First-principles data

| formula | space group | case | theory | remark | substitution energy [eV] |
|---|---|---|---|---|---|
| PdIr9W2 | P4/mmm | Ni_Pd, 1 out of 4 | HSE06 | - | -0.04 |
| rocksalt niobium carbide | - | N_C, 1 out of 27 | r2SCAN | doubtful | -1.16 |